Computed values

hybrid DFT (HSE06) gives As-for-S substitution in a freestanding 2H-phase MoS2 monolayer (remark: not checked against measurements) a formation energy when neutral (from solid As and α-S) of 2.24 eV. rev-vdW-DF2 predicts that H on S's site in free-standing monolayer 1T-PtS2 (remark: not checked against measurements) has a formation energy when neutral (from H2 gas and α-S) of 1.92 eV.